Hf site occupied by Ti in a stack of amorphous HfO2 between two TiN(001) contacts, 2.1 Å from the electrode's outer plane at interface 1, at a site bonded to 1 N + 5 O, 8.6×10¹³ per cm² by DFT (PBEsol) (remark: one site in one model; not checked against measurements) → formation energy at the electrode's Fermi level (against hcp Ti and hcp Hf) 0.78 eV
interstitial O in a stack of monoclinic HfO2(010) between Mo(110) electrodes with 5.6 more O per nm², 1.3 Å from the electrode's outer plane at interface 1, 9.4×10¹³ per cm² by hybrid DFT (HSE06) (remark: one site in one model; not checked against measurements) → formation energy at the electrode's Fermi level (against O2 molecules) -3.68 eV
O vacancy in a stack of monoclinic HfO2(010) sandwiched between Pt(111) electrodes, 2.1 Å from the electrode's outer plane at interface 1, at a site bonded to 2 Hf + 1 Pt, 9.4×10¹³ per cm² by hybrid DFT (HSE06) (remark: one site in one model; run without spin; not checked against measurements) → formation energy at the electrode's Fermi level (against O2 molecules) 2.28 eV, scavenging energy to move this site's O into the electrode (negative if favourable) (between the electrode's inner atoms) 3.45 eV, energy to move this site's O to the nearer interface (negative if favourable) 0.08 eV
an N vacancy in a stack of amorphous Al2O3 between TiN(001) electrodes with 5.2 more O per nm², 4.3 Å inside the electrode from interface 1, at a site bonded to 6 Ti, 8.6×10¹³ per cm² by LAK (remark: one site in one model; not checked against measurements) → formation energy at the electrode's Fermi level (against N2 molecules) 3.11 eV
O vacancy in an Mo(110)-electrode stack of amorphous SiO2 holding 1.8 more O per nm², 7.7 Å from the electrode's outer plane at interface 2, in the amorphous SiO2, at a site bonded to 2 Si, 8.9×10¹³ per cm² by LAK (remark: one site in one model; includes a wider rearrangement of the stack; not checked against measurements) → formation energy at the electrode's Fermi level (against O2 molecules) 5.30 eV, scavenging energy to move this site's O into the electrode (negative if favourable) (between the electrode's inner atoms) 4.28 eV
N-for-O substitution in a metal-insulator-metal structure (W(001) electrodes, orthorhombic Hf0.5Zr0.5O2), 9.0 Å from the electrode's outer plane at interface 2, in the orthorhombic Hf0.5Zr0.5O2, at a site bonded to 1 Hf + 2 Zr, 7.5×10¹³ per cm² by DFT (r2SCAN) (remark: one site in one model; includes a wider rearrangement of the stack; not checked against measurements) → formation energy at the electrode's Fermi level (against N2 molecules and O2 molecules) 3.48 eV
Al-substituted Si site in an a-SiO2 stack with TaN(001) electrodes on both sides and 4.0 more O per square nanometre, 9.5 Å from the electrode's outer plane at interface 1, in the amorphous SiO2, at a site bonded to 4 O, 8.0×10¹³ per cm² by DFT (r2SCAN) (remark: one site in one model; includes another atom's leaving its site; includes a wider rearrangement of the stack; a lone defect's would differ; not checked against measurements) → formation energy at the electrode's Fermi level (against fcc Al and Si) -0.09 eV
interstitial H in a stack of monoclinic HfO2(010) between W(110) electrodes, 10.2 Å from the electrode's outer plane at interface 2, in the monoclinic HfO2, 9.4×10¹³ per cm² by hybrid DFT (HSE06) (remark: one site in one model; only one void was searched; not checked against measurements) → formation energy at the electrode's Fermi level (against H2 molecules) 1.38 eV
F on O's site in a stack of monoclinic ZrO2(010) between TiN(001) electrodes, 9.8 Å from the electrode's outer plane at interface 1, in the monoclinic ZrO2, at a site bonded to 3 Zr, 9.2×10¹³ per cm² by hybrid DFT (HSE06) (remark: one site in one model; includes a wider rearrangement of the stack; not checked against measurements) → formation energy at the electrode's Fermi level (against F2 molecules and O2 molecules) 0.55 eV
an O vacancy in a stack of amorphous Ta2O5 between TiN(001) electrodes with 5.2 more O per nm², 1.9 Å from the electrode's outer plane at interface 2, at a site bonded to 1 Ta + 1 Ti, 8.6×10¹³ per cm² by hybrid DFT (HSE06) (remark: one site in one model; only metastable here; not checked against measurements) → formation energy at the electrode's Fermi level (against O2 molecules) 2.90 eV, scavenging energy to move this site's O into the electrode (negative if favourable) (on an inner site of the electrode's N, which is pushed towards the interface or into it) 3.13 eV, scavenging energy to move this site's O into the electrode (negative if favourable) (in a vacancy of N that the electrode already has) -1.37 eV, energy to move this site's O to the nearer interface (negative if favourable) 0.16 eV
interstitial H in the stack Ru(0001)/amorphous SiO2/Ru(0001), with 1.1 additional O/nm², 6.2 Å from the electrode's outer plane at interface 1, in the amorphous SiO2, 10.5×10¹³ per cm² by LAK (remark: one site in one model; the defect moves or rebonds away from this site; only one void was searched; not checked against measurements) → formation energy at the electrode's Fermi level (against H2 molecules) 0.77 eV
an O vacancy in a stack of amorphous Al2O3 between TaN(001) electrodes, 8.8 Å from the electrode's outer plane at interface 2, in the amorphous Al2O3, at a site bonded to 3 Al, 8.0×10¹³ per cm² by hybrid DFT (HSE06) (remark: one site in one model; includes another atom's leaving its site; includes a wider rearrangement of the stack; not checked against measurements) → formation energy at the electrode's Fermi level (against O2 molecules) 6.06 eV, energy to move this site's O to the nearer interface (negative if favourable) 0.74 eV
O in place of N in the a-HfO2 stack between TaN(001) electrodes, with an added 4.8 O/nm², 4.4 Å inside the electrode from interface 1, at a site bonded to 6 Ta, 8.0×10¹³ per cm² by DFT (r2SCAN) (remark: one site in one model; not checked against measurements) → formation energy at the electrode's Fermi level (against O2 molecules and N2 molecules) -1.15 eV
interstitial O in a stack of monoclinic HfO2(001) between TaC(001) electrodes, 2.1 Å from the electrode's outer plane at interface 2, 7.5×10¹³ per cm² by DFT (r2SCAN) (remark: one site in one model; not checked against measurements) → formation energy at the electrode's Fermi level (against O2 molecules) -4.89 eV
Si-for-Ti substitution in a metal-insulator-metal structure (TiN(111) electrodes, orthorhombic Hf0.5Zr0.5O2, 5.6 excess O per nm²), in the electrode's outer plane at interface 1, at a site bonded to 3 N + 3 O, 6.3×10¹³ per cm² by DFT (r2SCAN) (remark: one site in one model; not checked against measurements) → formation energy at the electrode's Fermi level (against Si and hcp Ti) 4.03 eV
a Ti vacancy in a stack of amorphous HfO2 between Ti3AlC(001) electrodes, in the electrode's outer plane at interface 1, at a site bonded to 4 Al + 1 C + 1 O, 7.2×10¹³ per cm² by DFT (PBEsol) (remark: one site in one model; includes a wider rearrangement of the stack; not checked against measurements) → formation energy at the electrode's Fermi level (against hcp Ti) 2.92 eV
Si on the Hf site of an amorphous HfO2 film stacked between Ru(0001) electrodes, 3.0 Å from the electrode's outer plane at interface 1, at a site bonded to 5 O + 3 Ru, 10.5×10¹³ per cm² by hybrid DFT (HSE06) (remark: one site in one model; includes another atom's leaving its site; includes a wider rearrangement of the stack; run without spin; a hybrid's energy for a metal is a doubtful reference; not checked against measurements) → formation energy at the electrode's Fermi level (against Si and hcp Hf) 1.85 eV
La on the Al site of an amorphous Al2O3 film stacked between Mo(110) electrodes, 5.6 Å from the electrode's outer plane at interface 1, in the amorphous Al2O3, at a site bonded to 4 O, 8.9×10¹³ per cm² by hybrid DFT (HSE06) (remark: one site in one model; includes a wider rearrangement of the stack; a hybrid's energy for a metal is a doubtful reference; not checked against measurements) → formation energy at the electrode's Fermi level (against double hcp La and fcc Al) -1.34 eV